HSE06 on r²SCAN geometries predicts that an In atom (bonded to 6 O; 3.56 Å from the defect) at interstitial H (charge -1; as H on metal; nearest metals Ga at 1.6 Å, Ga at 2.1 Å, Zn at 2.9 Å, Ga at 3.2 Å and Ga at 3.2 Å) in amorphous oxide with a metal composition of In:Ga:Zn = 2:1:2 (remark: such values missed their lab check, which had only other elements; a learned potential made the glass; usually not the lowest form at this charge; the sign means little, as η is near 1) has a ¹¹⁵In quadrupolar coupling constant C_Q of 211 MHz.
HSE06 on r²SCAN geometries gives a Ga atom (neighbours O at 1.83, 1.84 and 1.86 Å; nearest metal Zn at 2.81 Å; 1.77 Å from the defect) with the most spin in its sphere at an O vacancy (charge +1; the missing O was bonded to 2 Ga and 1 Zn; nearest metals Zn at 1.8 Å, Ga at 1.8 Å, Ga at 2.3 Å, Zn at 3.5 Å and In at 3.6 Å) in amorphous oxide with a metal composition of In:Ga:Zn = 1:4:1 (remark: not checked against measurements; a learned potential made the glass; this method's Ga and In couplings were 30 to 70% too small in two measured radicals; the isotropic part lacks core polarization; this form is never the stable one in HSE06) a Ga-69 isotropic HFCC of 1826 MHz, a smallest-magnitude principal value of the ⁶⁹Ga hyperfine tensor of 1749 MHz, an intermediate-magnitude principal value of the ⁶⁹Ga hyperfine tensor of 1751 MHz and a ⁶⁹Ga HFC tensor principal value of greatest magnitude of 1979 MHz.
r²SCAN+rVV10 gives TiO₂(110) (rutile, initially clean) following 1:2 O-to-F exchange of 1.7 O/nm² (simulation cell with a 1.15 nm² cross-section parallel to the surface) (remark: a rebuilt layer, which a real surface needn't reach; from a provisional projection; sensitive to the slab's thickness) a mean ICOHP for F-Ti pairs where the added F binds to 1 Ti of -6.49 eV and a mean F-Ti bond order (ICOBI) for added F bonded to 1 Ti of 0.97.
HSE06 + Boltzmann transport with a constant mean free path gives SrSn3 [R-3m] (r2SCAN structure) (remark: the same calculation in r2SCAN missed its lab check) a 1/(e·abs(mean RH)) at 295 K of 0.866 ×10²² cm⁻³ and a Hall-effect mobility at 295 K per nm of carrier mean free path of 2.60 cm² V⁻¹ s⁻¹.
HISS predicts that tellurium substituting for oxygen (Te_{O}) in m-ZrO₂ (3-coordinate O site, mean O–Zr bond length 2.09 Å, spin-only moments 1 μB (charge +3) and 0 μB (charge +2), charge +3 in a higher-lying local minimum) (remark: it has rearranged away from the named sites; one charge is never the lowest (negative U); such values missed their lab check) has an emission FWHM at 0 K for electron capture in charge state +3 of 0.55 eV.
rev-vdW-DF2 predicts that the elementary step AlFI₂* → AlI₂* + F* at the Al/Ir-terminated (110) surface of IrAl (remark: this method missed its lab check; further bonds break past the saddle) has an activation energy from the adsorbed reactant of 1.51 eV and an energy of the activated complex relative to the reactant in the gas phase of -1.67 eV.
rev-vdW-DF2 predicts that Ru(CH2C(CH)CH2) adsorbed on Al-terminated RuAl(100) precovered with 1.9 tmm per nm² (1.07 nm² cell, tmm: trimethylenemethane) has a net Bader charge of the adsorbate of -2.83 e, an adsorption-induced work function shift Δφ of 0.31 eV and a wavenumber of the stiffest harmonic adsorbate mode of 3046 1/cm.
RPBE//r²SCAN+rVV10 predicts that the reaction ZrCl3* + F* → ZrFCl3(g) at the added Zr atom (originally bonded to 6 F) on β-ZrF4(100) with one added ZrF4 unit (1.54 nm² cell) (remark: not checked against measurements) has an energy required for desorption of the etch product of -0.55 eV.
RPBE//PBE0-D3(BJ) predicts that the gas-phase reaction Al(CH3CH(CH2)CH3)2I → Al(CH3CH(CH2)CH3)(CH3)I + CH3CHCH2 (remark: not checked against measurements) has a ΔH_rxn at 298 K of 38.2 kJ mol⁻¹.
PBE0-D3(BJ)//ωB97X-D3(BJ) gives the gas-phase EI fragmentation pathway ZrS₂ + e⁻ → ZrS + S⁺ + 2e⁻ (remark: not checked against measurements; a ground state's spin is unsure) an Eth (thermochemical, 0 K) of 15.52 eV.
a collision-limit estimate on r²SCAN-D4//PBE0-D3(BJ) predicts that the gas-phase reaction SnH3(OH) → SnH3 + OH (remark: not checked against measurements) has a log10(k∞,max/s⁻¹) at 200 °C of -23.0, a log10(k∞,max/s⁻¹) at 300 °C of -16.1 and a log10(k∞,max/s⁻¹) at 400 °C of -11.2.
scalar-relativistic PBE0 predicts that a free pair of neutral scandium and hafnium atoms (lowest state identified, atoms colliding head-on, vs. initial relative kinetic energy) (remark: not checked against measurements; lacks spin-orbit coupling, which matters here) has a r_min at 1 eV of 1.869 Å, a r_min at 3 eV of 1.753 Å, a r_min at 10 eV of 1.558 Å, a r_min at 30 eV of 1.335 Å and a r_min at 100 eV of 1.065 Å.
r²SCAN-D4//ωB97X-D3(BJ) gives the gas-phase dissociative ionization e⁻ + InMe3(CO) → InMe2(CO)⁺ + CH3 + 2 e⁻ (remark: not checked against measurements) an Eth (thermochemical, 0 K) of 8.11 eV.
r2SCAN gives an interstitial H2 molecule in amorphous In-Ga oxide (In:Ga = 1:1) (mean over sites beside voids) (remark: a learned potential made the glass; not checked against measurements) a lowest single-hop Ea (H₂ → metal–H + OH, q = 0) of 0.57 eV and a lowest barrier for an elementary H₂ migration step at charge 0 of 0.95 eV.
HSE06 gives Sn on In's site in ZnInGaO4 [R3m] (ordered model, charge +1) a smallest eigenvalue of the on-site force-constant matrix of Sn of 17.2 eV/Å², an intermediate principal value of the onsite force-constant tensor Φii of the tin atom of 27.7 eV/Å² and a Sn self-force constant along the stiffest principal axis of 27.7 eV/Å².
B2GP-PLYP-D3(BJ)//ωB97X-D3(BJ) predicts that the gas-phase dissociative electron attachment e⁻ + i-Si4H10 → Si(SiH3)3⁻ + H (remark: not checked against measurements) has an Eth (thermochemical, 0 K) of 1.11 eV.
r2SCAN predicts that LaNi₂Si [No. 166] (remark: not checked against measurements) has a Fermi surface area (both spin channels included) of 26.0 Å⁻², a Fermi velocity averaged over the Fermi surface of 5.92 ×10⁵ m/s and a density of states at the Fermi level of 0.547 states/(eV atom).
HSE06 gives a substitutional manganese impurity (Mn_{Si}) in diamond cubic Si (charge 0, spin 3/2, about C3v symmetry, nucleus: Si with 3 Si at 2.33 to 2.36 Å and 1 Mn at 2.48 Å, 2.48 Å from the atom with the most spin, mean of 3 alike) (remark: may be spin-contaminated; the isotropic part lacks core polarization) an isotropic hyperfine constant a(²⁹Si) of 46.4 MHz and an axial spin-dipolar term b of the ²⁹Si A-tensor (A∥ = a_iso + 2b) of 9.84 MHz.
optB88-vdW//rev-vdW-DF2 predicts that the elementary step Ni(CH₃NC(CH₃)NCH₂)(ads) → Ni(ads) + CH₃NC(CH₃)NCH₂(ads) on the mixed Ni/Si-terminated NiSi(111) surface (remark: this method puts whole depositions too far uphill) has a ΔE of reaction with adsorbates at infinite separation of 0.23 eV.
HSE06 predicts that an O vacancy (charge +1; the missing O was bonded to 3 In and 1 Zn; nearest metals In at 1.7 Å, Zn at 2.4 Å, In at 2.7 Å, In at 2.9 Å and In at 2.9 Å) in amorphous indium zinc oxide with an atomic In:Zn ratio of 5:1 (remark: not checked against measurements; a learned potential made the glass; it may ionize in a larger cell) has a ΔE vs. the mean of the q+1 and q−1 charge states (state q never stable if ΔE > 0) of 0.60 eV.
PBEsol predicts that the band of the scissor of NH2 bonded to Al (3 modes per cell) at the reacting site before the step N-H* + Hf(NEtMe)4 → N-Hf(NEtMe)3* + HNEtMe on AlN(10-10), with one NH2 on each top Al and one H on each top N (0.9 nm² cell) (remark: not checked against measurements) has an infrared intensity per cell for polarization perpendicular to the surface of 48 km/mol.
ωB97M-V//PBE0-D3(BJ) predicts that the gas-phase reaction Si(NMe2)3(NEtMe) → Si(NMe2)2(NEtMe) + NMe2 (remark: not checked against measurements) has a bond dissociation enthalpy (BDE) at 298 K of 424.2 kJ mol⁻¹, a reaction free energy at 298 K and 1 bar of 359 kJ mol⁻¹, a reaction free energy at 500 K and 1 bar of 316 kJ mol⁻¹ and a reaction free energy at 700 K and 1 bar of 273 kJ mol⁻¹.
r²SCAN+rVV10 with HSE06 band edges gives molybdenum at an interstitial site (Moᵢ) in In₄AsP₃ [No. 215] (chemically ordered alloy) (remark: a lower state may be missing; a charge may not be stable) a ZPL energy for hole capture by the +1 charge state of 0.76 eV, a reorganization energy for hole capture by the q = +1 defect of 0.15 eV, a ⟨ħω⟩ (h⁺ capture, initial q = +1) of 19 meV, a HR factor S, lower limit (h⁺ capture, charge state +1) of 8.1, a classical activation energy for non-radiative capture of a hole by the defect with charge +1 of 0.59 eV and a photoluminescence linewidth at 300 K for recombination of a valence-band hole with the defect in charge state +1 of 0.22 eV.
ωB97X-D3(BJ) predicts that the gas-phase reaction SiCl3(CH2CH2CH3) + Si(O)(OSiH3)3 → SiCl3(CHCH2CH3) + Si(OH)(OSiH3)3 (second reactant: a molecular model of a non-bridging oxygen, which is an Si-O radical; surface modeled: silica) has a molar reaction entropy ΔrS at T = 298 K and p = 1 bar of 9.3 J/(mol K) and a ΣZPE(products) − ΣZPE(reactants) of -4.2 kJ mol⁻¹.